DFT results

DFT (r2SCAN) run on Ni-Ta-Nb-W compound NiTaNb2W4 (C2/m, No. 12), (001) plane strained biaxially by -2% finished: lattice constant a = 5.402 Å, lattice constant b = 8.842 Å, lattice constant c = 5.582 Å, density = 15.31 g/cm³, mean distance to the nearest neighbour = 2.701 Å, shortest distance from Ta to its first shell of neighbours = 2.701 Å
rVV10 run on Mo3Se2S2Te2 (Cm, No. 8), 3 GPa (remark: doubtful) finished: mean electron mass = 0.63 electron masses